{"compound": "Sr11Ru4O24", "space_group": "I41/a", "method": "r²SCAN", "Ru–O nearest-neighbor distance [Å]": 1.86, "Sr–O nearest-neighbor distance [Å]": 2.37}
{"compound": "Rb2LiPaTe4", "space_group": "P2/m", "method": "r²SCAN+rVV10", "Pa–Te nearest-neighbor distance [Å]": 2.93, "Li–Te nearest-neighbor distance [Å]": 3.05, "Rb–Te nearest-neighbor distance [Å]": 3.57}